Calculations on the Ru(CO)5* fragmentation step giving Ru(CO)4* + CO* on an Ru(0001) slab with RPBE//rev-vdW-DF2 (remark: a ligand is bound by another atom than usual; it probably has a faster way to split; the top lies below the separated reactants or products) yield an activation barrier from the adsorbed reactant of -0.08 eV.

With r2SCAN, we obtain for a defect pair of B on the Ga site and Li on the Ga site in alpha-gallium mononitride (M_tot = 1 μ_B at q = +1, M_tot = 0 μ_B at q = 0, metastable state at q = 0) (remark: the same atoms are lower as another defect; the spin is unsure) a mass-weighted displacement ΔQ between the charge states (+1/0) of 3.76 amu^½ Å and a largest displacement of an atom between the charge states (+1/0) of 0.44 Å.

Calculations on Si3H8* on TaSi2(10-12) (Si-terminated) with 7.9 Br per nm² pre-adsorbed (surface cell area 1.53 nm²) with rev-vdW-DF2 (remark: the surface itself rearranges; an adsorbed state may be short-lived; it may split as it lands; the layer has a lower arrangement that the search missed; may include a further rebuilding of the surface) yield a longest Si-H bond length within the adsorbate of 1.50 Å and a Si-Si bond length within the adsorbate of 2.35 Å.

Calculations on the reaction Ir(EtCp)(chd)* → Ir(cyclo[CH2CHCHCHCHCH])(EtCp)* + H* on Ir(111) precovered with 3.7 NH per nm² (1.61 nm² cell, chd: 1,3-cyclohexadiene) with r2SCAN+rVV10//rev-vdW-DF2 (remark: the same calculation in rev-vdW-DF2 missed its lab check on clean surfaces' barriers; the layer has a lower arrangement that the search missed; the search may have missed a lower arrangement of the layer; any barrier to entering the layer is left out) yield an energy of the transition state relative to the gas-phase reactant of -0.24 eV.

Calculations on the band of the Hf-O stretch of OH bonded to two Hf (mixed with the bend of OH bonded to two Hf; 2 modes per cell) at the reacting site after the step O-H* + TaCl5 → O-TaCl4* + HCl on hydroxylated monoclinic HfO2(-111), with 2.3 terminal OH and 2.3 bridging OH per nm² (1.3 nm² cell) with r2SCAN+rVV10 (remark: the product may have lower forms) yield a mean length of the stretching bonds of 2.096 Å and a Cartesian force constant between the bond's two atoms (along the bond) of 7.3 eV/Å².

Calculations on an In atom (bonded to 4 O and 1 H; to 5 O without the defect; 1.82 Å from the defect) at an O vacancy with one H 2.2 Å away (charge -1; as H on metal; the missing O was bonded to 2 In and 1 Zn; the metals nearest to the vacant site are Zn at 1.7 Å, In at 2.0 Å, In at 2.4 Å, Zn at 2.9 Å and Ga at 3.5 Å) in amorphous In-Ga-Zn-O (In:Ga:Zn = 2:1:2) with r2SCAN (remark: such values missed their lab check, which had only other elements; a learned potential made the glass; metals trap two of the electrons, and in HSE06 such forms are almost never as stable as charge +1) yield a quadrupole coupling C_Q of ¹¹⁵In of 266 MHz and a field-gradient asymmetry η of 0.77.

Calculations on a shorted capacitor of polar (Pca21) HfO2 (111) between Au(111) electrodes (6 cation planes thick, fcc Au strained to fit the film, abrupt single-domain model, polarization counted from cubic fluorite) with r2SCAN+rVV10 (remark: not checked against measurements; the electrode is strained by up to 7.7%; an electrode reconstructed) yield an out-of-plane electric field in the film (negative if it opposes the polarization) of -3.8 MV/cm.

Calculations on an O atom (neighbours Ga at 1.85 Å (which has 4 O), Zn at 1.91 Å (4 O), In at 2.23 Å (5 O), In at 2.24 Å (6 O); 3.13 Å from the defect) at an O vacancy (charge +2; the missing O was bonded to 1 In and 2 Ga; nearest metals Ga at 1.7 Å, Ga at 2.2 Å, In at 2.3 Å, Zn at 3.1 Å and In at 3.3 Å) in amorphous In-Ga-Zn oxide (In:Ga:Zn = 2:1:1) with LAK with a full core hole on r2SCAN geometries (remark: such values missed their lab check; a learned potential made the glass; includes a lasting rearrangement of the glass) yield a shift of the onset of the O K-edge absorption (relative to the same atom without the defect) of 0.40 eV and a shift of the centroid of the O K-edge absorption (relative to the same atom without the defect) of 0.04 eV.